compound & space group & case & method & remark & E$_{f}$ [eV/atom] \\
\hline
Ti5S4Se6 & C2/m & C2/m order with 53% unlike pairs & SevenNet-l3i5 (machine-learned potential) & doubtful: it includes the strain energy of another functional's geometry & -1.19 \\
tetragonal Ni1 Sn2 & #140 & - & MACE-MPA-0 (machine-learned potential) & - & -0.14 \\
triclinic Fe1 Ni2 Pt3 & #2 & P$\bar{1}$-type ordering & r²SCAN & - & -0.18 \\
N2SeS2O2 & C2/c & - & r2SCAN+D3(BJ) & doubtful & -0.18 \\